Computed values

## RhPt (R-3m), -4.5% biaxial strain in the (10-10) plane
DFT-PBEsol results
average DOS within approximately ±0.2 eV of the Fermi level: 1.454 states/eV per atom
avg. Fermi velocity vF: 4.587 10⁵ m/s
E_strained − E_unstrained: 90.25 meV/atom
mean in-plane normal stress in the tension-positive convention: -23.19 GPa

## hcp Fe
DFT-PBEsol results
remark: doubtful
average DOS within approximately ±0.2 eV of the Fermi level: 1.179 states/eV per atom
avg. Fermi velocity vF: 3.787 10⁵ m/s

## TaCrN2 (P-3m1)
DFT (LDA) results
average DOS within approximately ±0.2 eV of the Fermi level: 0.599 states/eV per atom
avg. Fermi velocity vF: 3.643 10⁵ m/s
max. atomic spin moment ms: 0.000 Bohr magnetons

## orthorhombic MoZrS4 (Cmmm), at 2 GPa
GFN1-xTB (tight binding) results
average DOS within approximately ±0.2 eV of the Fermi level: 1.188 states/eV per atom

## SrHfSb6 (Cm)
LAK results
average DOS within approximately ±0.2 eV of the Fermi level: 0.436 states/eV per atom

## cubic Ru (Fm-3m)
BLYP results
average DOS within approximately ±0.2 eV of the Fermi level: 1.204 states/eV per atom
avg. Fermi velocity vF: 6.392 10⁵ m/s
GH: 164.4 GPa
modulus of elasticity (Hill average): 408.9 GPa
C11: 416.3 GPa
C12: 190.1 GPa
measured: Ru (P63/mmc): Young's modulus 411.88 GPa; Ru (hcp, P63/mmc): shear modulus 173 GPa

## cubic Ti3AlSi (Pm-3m)
AM05 results
average DOS within approximately ±0.2 eV of the Fermi level: 0.831 states/eV per atom

## cubic BaPb3 (Pm-3m)
DFT-PBEsol results
remark: doubtful
average DOS within approximately ±0.2 eV of the Fermi level: 0.324 states/eV per atom
avg. Fermi velocity vF: 4.577 10⁵ m/s

## rhombohedral V2O3 (R-3m)
DFT-r2SCAN results
average DOS within approximately ±0.2 eV of the Fermi level: 0.391 states/eV per atom

## cubic RuSi2 (Fm-3m), on the lattice of CoSi2
optB88-vdW results
average DOS within approximately ±0.2 eV of the Fermi level: 0.609 states/eV per atom
avg. Fermi velocity vF: 6.506 10⁵ m/s

## cubic KSrWNbO6 (F-43m)
DFT-PBEsol results
average DOS within approximately ±0.2 eV of the Fermi level: 0.234 states/eV per atom

## orthorhombic ordered Zr0.5Ti0.5Si (Pmn21)
DFT-PBE results
average DOS within approximately ±0.2 eV of the Fermi level: 0.305 states/eV per atom

## cubic GdPt3 (Pm-3m), on the lattice of GdIr3
PBEsol+U results
average DOS within approximately ±0.2 eV of the Fermi level: 0.625 states/eV per atom
avg. Fermi velocity vF: 4.358 10⁵ m/s
spin polarisation near the Fermi level: -2.60 %
max. atomic spin moment ms: 6.994 Bohr magnetons

## orthorhombic SrCu2O3 (Cmmm), at 1.5 GPa
DFT-PBEsol results
average DOS within approximately ±0.2 eV of the Fermi level: 0.306 states/eV per atom

## trigonal Zn3S2Se (P-3m1)
SCAN results
average DOS within approximately ±0.2 eV of the Fermi level: 0.130 states/eV per atom

## orthorhombic TiRe (Cmmm)
revTPSS results
average DOS within approximately ±0.2 eV of the Fermi level: 0.929 states/eV per atom
avg. Fermi velocity vF: 4.807 10⁵ m/s